Calculated properties

Within r2SCAN shifted to the HSE06 gap, CaScO(BO₃) [Pnma] is found to have a RI (long-wavelength limit) of 1.78, a high-frequency dielectric constant of 3.17, a refractive index n (λ = 589 nm) of 1.80, a birefringence Δn at long wavelengths of 0.017, an optical birefringence at 589 nm of 0.016 and an Abbe number of 52.
AgTaP₂O₆(P₂O₇) [P2₁2₁2₁] was studied in r2SCAN shifted to the HSE06 gap, where its RI (long-wavelength limit) equals 1.70, its high-frequency dielectric constant equals 2.89, its refractive index n (λ = 589 nm) equals 1.73, its birefringence Δn at long wavelengths equals 0.025, its optical birefringence at 589 nm equals 0.028 and its Abbe number equals 33.
C3H11AlOSi [C2/c] was studied in r2SCAN+rVV10 shifted to the HSE06 gap, where its RI (long-wavelength limit) equals 1.55, its high-frequency dielectric constant equals 2.40, its refractive index n (λ = 589 nm) equals 1.57, its birefringence Δn at long wavelengths equals 0.021, its optical birefringence at 589 nm equals 0.023 and its Abbe number equals 51.
Within r2SCAN+rVV10 shifted to the HSE06 gap, K₂PaU₂S₆ [C2/m] is found to have a RI (long-wavelength limit) of 3.08, a high-frequency dielectric constant of 9.48, a refractive index n (λ = 589 nm) of 1.95, a birefringence Δn at long wavelengths of 1.284, an optical birefringence at 589 nm of 0.393 and a lowest photon energy with direct absorption coefficient α_dir ≥ 1 μm⁻¹ of 0.86 eV.